Calculated properties

- Sn₈AlZn₇As₁₆ (space group I4̄): HSEsol V/N 25.0 Å³ per atom